Simulation summary

| crystal | space group | case | method | remark | result |
|---|---|---|---|---|---|
| VSnS2Se2 | Pm | P substituting for Se (site 1 of 4), 12.5% P | HSE03 | - | total magnetic moment per cell 3.418 μB; largest atomic spin magnetic moment 1.421 μB |
| hexagonal La4 Mn1 O1 Se6 | P63mc | Sr incorporated on the La sublattice (Sr_{La}) (site 1 of 2), 1 out of 8 | PBEsol+U | - | total magnetic moment per cell 9.008 μB; largest atomic spin magnetic moment 4.515 μB |
| monoclinic ordered CdS0.25Se0.75 | Pm | neutral Cd self-interstitial (Cd_{i}), supercell of 32 atoms | LDA | - | total magnetic moment per cell 0.000 μB; largest atomic spin magnetic moment 0.000 μB |
| cubic magnesium dioxide | - | Pt incorporated on the Mg sublattice (Pt_{Mg}), 25% Pt doping | TASK | - | total magnetic moment per cell 2.015 μB; largest atomic spin magnetic moment 0.325 μB |
| CrIr7 | Fm-3m | Pd substituting for Ir (next to 12 Ir), 1 in 28 | HSE06 | doubtful | total magnetic moment per cell 7.418 μB |
| rhombohedral Br6 Ge1 Hg1 Tl2 | R3 | Pb incorporated on the Tl sublattice (Pb_{Tl}) (site 1 of 2), 1 out of 6 | LDA | doubtful | total magnetic moment per cell 0.048 μB; largest atomic spin magnetic moment 0.013 μB |
| triclinic Ag3 Cu3 P2 S8 | P1 | Hg incorporated on the Cu sublattice (Hg_{Cu}) (site 2 of 3), 1 out of 6 | PBEsol | doubtful: the moment doesn't fit the electron count, so bands are partly filled on this k-mesh | total magnetic moment per cell 0.876 μB; largest atomic spin magnetic moment 0.120 μB |
| In3GaS4 | Pm | neutral In vacancy (site 1 of 3), 32-atom cell | PBEsol | - | total magnetic moment per cell 1 μB; largest atomic spin magnetic moment 0.418 μB |
| Mg4HfSnO8 | F-43m | In substituting for Sn, 1 in 4 | HSE06 | - | total magnetic moment per cell 1 μB |
| Cs2NaVF6 | R-3m | Cr substituting for V (site 1 of 2), 1 in 4 | PBEsol | - | total magnetic moment per cell 9 μB; largest atomic spin magnetic moment 2.507 μB |
| stannite copper zinc tin selenide | - | Rh incorporated on the Cu sublattice (Rh_{Cu}), 25% Rh doping | optB86b-vdW | doubtful | total magnetic moment per cell 0.256 μB; largest atomic spin magnetic moment 0.145 μB |
| Ag2ZnI4 | Pmn21 | Bi substituting for Zn, 1 in 4 | r2SCAN+rVV10 | - | total magnetic moment per cell 1 μB; largest atomic spin magnetic moment 0.418 μB |
| BeAl2SiN4 | I-42m | Pb substituting for Al, 1 in 16 | LAK | - | total magnetic moment per cell 1 μB; largest atomic spin magnetic moment 0.160 μB |
| tetragonal Ag1 As1 Cu1 O4 | I-4 | neutral Cu on the Ag site (Cu_{Ag}), supercell of 28 atoms | BEEF-vdW | - | total magnetic moment per cell 3.927 μB; largest atomic spin magnetic moment 0.510 μB |
| orthorhombic ordered Sn0.5GeSi1.5N4 | Imm2 | neutral N monovacancy (V_{N}) (next to 2 Ge and 2 Si), supercell of 28 atoms | r2SCAN | doubtful | total magnetic moment per cell 0.418 μB; largest atomic spin magnetic moment 0.057 μB |
| Ca2Nb2O7 | Fd-3m | Ag substituting for Ca, 1 in 8 | r2SCAN+D3(BJ)-ATM | - | total magnetic moment per cell 1 μB; largest atomic spin magnetic moment 0.400 μB |
| monoclinic Ga1 I4 Y1 | C2/m | neutral I monovacancy (V_{I}) (next to 2 Ga and 1 Y), supercell of 36 atoms | r2SCAN+rVV10 | doubtful | total magnetic moment per cell 1 μB |
| Cs3SbTe3 | R3m | Pb substituting for Sb, 1 in 4 | LDA | doubtful: the moment doesn't fit the electron count, so bands are partly filled on this k-mesh | total magnetic moment per cell 0.834 μB; largest atomic spin magnetic moment 0.086 μB |
| scheelite-type barium tungsten oxide | - | Cu incorporated on the W sublattice (Cu_{W}), 1 out of 4 | PBEsol | - | total magnetic moment per cell 1 μB; largest atomic spin magnetic moment 0.277 μB |
| CuAlSSe | I212121 | P substituting for S, 1 in 8 | vdW-DF2 | - | total magnetic moment per cell 0.927 μB; largest atomic spin magnetic moment 0.142 μB |
| triclinic Ca1 F6 Hg1 Tl2 | P1 | neutral F monovacancy (V_{F}) (site 5 of 6), supercell of 30 atoms | r2SCAN+rVV10 | - | total magnetic moment per cell 1 μB; largest atomic spin magnetic moment 0.242 μB |
| Ca3UO6 | R-3 | neutral H interstitial, 40-atom cell | TM | - | total magnetic moment per cell 1 μB; largest atomic spin magnetic moment 0.610 μB |
| cubic perovskite CsEuF3 | - | La incorporated on the Eu sublattice (La_{Eu}), 1 out of 8 | HSE06 | - | total magnetic moment per cell 49.31 μB; largest atomic spin magnetic moment 6.841 μB |
| Sr2FeAsO6 | I4/m | Mn substituting for Fe, 1 in 4 | PBEsol | not the ground state; doubtful: the moment doesn't fit the electron count, so bands are partly filled on this k-mesh | total magnetic moment per cell 18.49 μB; largest atomic spin magnetic moment 3.764 μB |